NiAs-type BaO (ε_biax = -2% in the (10-10) plane) was studied in PBEsol, where its average volume per atom equals 19.8 Å^3/atom.
HfPt3Si4 [Pm, no. 6] (same cell size and shape as HfNi3Si4) was studied in r2SCAN, where its mean density of states in a window of roughly ±0.2 eV centred on E_F equals 0.254 states/eV per atom.
BiSc4Se3 [Pmmm, no. 47] (under uniaxial strain of +2.4% in the [010] direction, other dimensions fixed) was studied in LDA, where its calculated band gap equals 0.00 eV.
Within PBEsol, CoMoRu [Amm2, no. 38] (ε_biax = +0.5% in the (001) plane) is found to have a mean density of states in a window of roughly ±0.2 eV centred on E_F of 1.014 states/eV per atom, an energy difference ΔE with respect to the unstrained lattice of 1.101 meV atom⁻¹ and a mean in-plane stress σ_∥ (positive = tensile) of 2.670 GPa.
Within PET-OMat-S (machine-learned potential), AlCoErGa [Cmc2_1, no. 36] is found to have a lowest zone-center optical phonon frequency (negative if imaginary) of 85.32 1/cm.
As3Mo2 [C2/m, no. 12] (ε_biax = +0.8% in the (001) plane) was studied in PET-MAD-S 1.6 (machine-learned potential), where its energy difference ΔE with respect to the unstrained lattice equals 1.562 meV atom⁻¹ and its mean in-plane stress σ_∥ (positive = tensile) equals 1.736 GPa.
Within HSE06, Al4CuGe2Lu [R-3m, no. 166] is found to have a mean density of states in a window of roughly ±0.2 eV centred on E_F of 0.130 states/eV per atom.
Ag2Br4CsTl [I222, no. 23] was studied in HSEsol, where its effective mass of electrons equals 1.56 m_0.
Within SG4, Al5HfNi2 [I4/mmm, no. 139] is found to have a calculated band gap of 0.00 eV.
BeMg3S6Zn2 [Cm, no. 8] was studied in PBEsol, where its average Be-site bond length (4 nearest neighbors) equals 2.178 Å.
Within PBEsol+D3(BJ), CuSr [R-3m, no. 166] (ε_biax = +1.5% in the (0001) plane) is found to have a mean density of states in a window of roughly ±0.2 eV centred on E_F of 0.573 states/eV per atom and a Fermi velocity averaged over the Fermi surface of 4.975 10⁵ m/s.
Within SevenNet-0 (machine-learned potential), Br2I4NbRb2 [I4/mmm, no. 139] (remark: without LO-TO splitting) is found to have a highest-frequency Γ mode without LO–TO splitting of 225 1/cm.